Simulation summary

At the r²SCAN level, ordered Sn₀.₃₇₅Si₀.₃₇₅Ge₀.₂₅ (#8) shows a mass per unit volume of 4.664 g cm⁻³, a mean nearest-neighbour distance of 2.521 angstrom, a unit cell dimension a of 15.58 angstrom, a cell length b of 4.173 angstrom, a c lattice constant of 7.244 angstrom and a β (conventional cell) of 117.7 °.

At the DD-r2SCANH level, Tl₂CaBr₄ (#12) shows a theoretical band gap of 5.28 eV.